| Crystal | Case | Functional | Remark | net charge on Si from ground-state IAO population analysis [e] |
|---|---|---|---|---|
| SiO2 on Si(001) | Si atom (bonded to 4 Si at 2.38 to 2.47 Å; 0.9 Å into the Si from the interface) in a stack | HSE06 hybrid DFT | one small model of the interface | -0.12 |